Computed values

* Ga3CuAgLa (No. 187): r2SCAN meta-GGA electrical resistivity at 300 K 19.9 μΩ·cm
* SnInMg6 (No. 187): DFT (PBEsol) electrical resistivity at 300 K 13.8 μΩ·cm
* TiHf3C2Ge2 (No. 156): DFT (PBEsol) electrical resistivity at 300 K 21.6 μΩ·cm
* TiSiTa2C4 (No. 10): DFT (PBEsol) electrical resistivity at 300 K 19.8 μΩ·cm
* Pd4Si (Cmmm): DFT (PBEsol) electrical resistivity at 300 K 7.5 μΩ·cm; vs experimental value: Pd4Si (amorphous): resistivity 102 μΩ cm (metallic glass)
* MgAgNiAl (F-43m): r2SCAN meta-GGA electrical resistivity at 300 K 6.3 μΩ·cm
* MoNbW2C2 (Pm): DFT (PBEsol) electrical resistivity at 300 K 12.5 μΩ·cm
* Hf2Ta2CN3 (P3m1): r2SCAN meta-GGA electrical resistivity at 300 K 64.2 μΩ·cm
* ZnAu2Ba2 (No. 71): r2SCAN meta-GGA electrical resistivity at 300 K 45.7 μΩ·cm
* AuTa4SiC2 (No. 187): DFT (PBEsol) electrical resistivity at 300 K 40.1 μΩ·cm
* MoWTa2C4 (No. 25): DFT (PBEsol) electrical resistivity at 300 K 57.0 μΩ·cm
* Pd2LuBaP2 (No. 164): DFT (PBEsol) electrical resistivity at 300 K 21.9 μΩ·cm